Ti2TaC3 in P-3m1 | HSE06 hybrid DFT | density of electronic states g(E) within roughly 0.2 eV on either side of the Fermi level 0.194 states/eV per atom
MoMn<sub>2</sub>Si in No. 225 | PBEsol+SOC | density of electronic states g(E) within roughly 0.2 eV on either side of the Fermi level 0.602 states/eV per atom
Rh<sub>2</sub>CuSi<sub>2</sub> in No. 127 | DFT (PBEsol) | density of electronic states g(E) within roughly 0.2 eV on either side of the Fermi level 0.215 states/eV per atom | Voigt–Reuss–Hill shear modulus 67.92 GPa | VRH Young's modulus 184.6 GPa | c<sub>11</sub> 277.7 GPa | c<sub>12</sub> 211.2 GPa | c<sub>13</sub> 147.0 GPa
Ni2Ga2Al in P-3m1, +1% biaxial strain in the (0001) plane | SOGGA | density of electronic states g(E) within roughly 0.2 eV on either side of the Fermi level 0.278 states/eV per atom | avg. in-plane stress (+ = tension) 3.126 GPa
NiCu in Amm2 | HSE06 hybrid DFT | density of electronic states g(E) within roughly 0.2 eV on either side of the Fermi level 0.289 states/eV per atom | spin polarization around the Fermi energy -10.28 % | largest local spin magnetic moment μ<sub>spin</sub> 0.968 μ_B
SrCu<sub>4</sub>Ag in No. 216, lattice parameters set to SrPd<sub>4</sub>Ag values | HSE06 hybrid DFT | density of electronic states g(E) within roughly 0.2 eV on either side of the Fermi level 0.426 states/eV per atom
V<sub>4</sub>NbC<sub>4</sub> in No. 87 | HSE06 hybrid DFT | density of electronic states g(E) within roughly 0.2 eV on either side of the Fermi level 0.475 states/eV per atom
TaF<sub>4</sub> in No. 139, -2% equibiaxial strain in (001) | rVV10 | density of electronic states g(E) within roughly 0.2 eV on either side of the Fermi level 0.593 states/eV per atom | strain energy 11.00 meV/atom | avg. in-plane stress (+ = tension) -7.225 GPa